Simulation summary

Bi2InZnBa (space group C2/m, #12) was studied in r2SCAN+rVV10, where its interband ε2 (0.5 eV) equals 12, its interband ε2 (0.75 eV) equals 21, its interband ε2 (1 eV) equals 26, its interband ε2 (1.25 eV) equals 22, its interband ε2 (1.5 eV) equals 21 and its interband ε2 (2 eV) equals 18.
Within r²SCAN, Nb2Ta2TiB6 (space group Cmmm, #65) is found to have an elastic constant (C44) of 243 GPa, an elastic constant (C55) of 263 GPa and an elastic constant (C66) of 222 GPa.
Al4PtRuY2 (space group Amm2, #38) was studied in r²SCAN, where its states at the Fermi level equals 0.54 per eV per atom.
Within r2SCAN+U, TaZrCr2O8 (space group Cmmm, #65) is found to have a field gradient Vzz (Cr) of -3.44 ×10²¹ V/m², a field gradient's asymmetry (Cr) of 0.34, a quadrupole coupling size (Cr) of 12.5 MHz, a highest NQR line (Cr) of 6.36 MHz, a field gradient Vzz (Zr) of 7.60 ×10²¹ V/m² and a field gradient's asymmetry (Zr) of 0.12.
TaGaO4 (space group Pnc2, #30) was studied in r²SCAN, where its electron effective mass equals 1.40 m_e.
Within r2SCAN+U, MnCuNa2Cl6 (space group P1, #1) is found to have a volume of 25 Å³/atom.
Within HSE, InFeF3 (space group I4/mcm, #140) is found to have a computed least direct gap of 2.85 eV.
Within r²SCAN, Zn2Ag4MgSr (space group R-3m, #166) is found to have an absorption of a small sphere in water (400 to 700 nm) of 27 μm²/μm³ and an absorption of a small sphere in water (700 to 1350 nm) of 2.0 μm²/μm³.